Computed values

formula  space group  case  functional  remark  result
NbWTi2O8 (niobium tungsten titanium oxide)  Cmm2  neutral O vacancy (VO) (site 1 of 4), 24-atom cell  DFT (PBEsol)  -  density of states within about 0.4 eV of the Fermi energy 0.570 states/eV per atom
Sc8ZrN6  R-3  -  DFT (PBEsol)  -  density of states within about 0.4 eV of the Fermi energy 0.360 states/eV per atom
Sr-Mg-Zn compound SrMg2Zn2  I4/mmm  neutral Zn vacancy (VZn), 25-atom cell  r2SCAN meta-GGA  -  density of states within about 0.4 eV of the Fermi energy 0.574 states/eV per atom
ScTi3Fe8  R3m  -  MS-B86bl  doubtful  density of states within about 0.4 eV of the Fermi energy 0.720 states/eV per atom; spin polarization P close to the Fermi level -12.01 %; maximum atom-resolved spin moment 2.213 μB